Computed values

We ran r²SCAN+rVV10 on the (103) surface of Mo1 Ti2 Zn1 (P4/mmm) and found that its surface energy γ is 2.42 J/m^2.
We ran DFT (r2SCAN) on the (110) surface of Ag1 Al2 Cu1 S4 (I-4) and found that its surface energy γ is 0.81 J/m^2.
When the (100) surface of Ag2 Se3 Si1 (P21/c) is calculated with DFT (r2SCAN), the surface energy γ is 0.27 J/m^2.
When the (210) surface of Co1 P1 V1 (Pnma) is calculated with DFT (r2SCAN), the surface energy γ is 2.06 J/m^2.
When the (11-23) surface of ScHf2NbCo8 (R3m) is calculated with DFT (r2SCAN), the surface energy γ is 2.53 J/m^2.
When the (11-26) surface of As4 Cd1 Ga4 Se1 (R3m) is calculated with DFT (r2SCAN), the surface energy γ is 0.71 J/m^2.
When the (100) surface of spinel MgCo2O4 (ISPIN = 1) is calculated with r²SCAN+U (remark: may be polar), the surface energy γ is 2.35 J/m^2.
When the (100) surface of ullmannite-type PdSbSe is calculated with DFT (r2SCAN), the surface energy γ is 0.48 J/m^2.
When the (31-2) surface of Bi2 Mn1 Se4 (C2/m) is calculated with DFT (r2SCAN), the surface energy γ is 0.34 J/m^2.
We ran r²SCAN+rVV10 on the (121) surface of Sc1 Se3 Y1 (Pnma) and found that its surface energy γ is 0.77 J/m^2.
We ran DFT (r2SCAN) on the (0001) surface of Cl6 In1 V2 (P-31m) and found that its surface energy γ is 0.06 J/m^2.
When the (310) surface of Ga2AlN3 (Cmc21) is calculated with DFT (r2SCAN), the surface energy γ is 2.04 J/m^2.
We ran DFT (r2SCAN) on the (011) surface of Ag2 Ba1 Ge1 Te4 (I222) (remark: perhaps lowered by a distortion) and found that its surface energy γ is 0.33 J/m^2.
When the (10-10) surface of MgZn4Te5 (P3m1) is calculated with r²SCAN+rVV10, the surface energy γ is 0.39 J/m^2.
We ran r²SCAN+rVV10 on the (11-3) surface of B2 Fe5 (C2/c) and found that its surface energy γ is 3.01 J/m^2.
When the (101) surface of orthorhombic CaZrO3 is calculated with r²SCAN+rVV10, the surface energy γ is 1.54 J/m^2.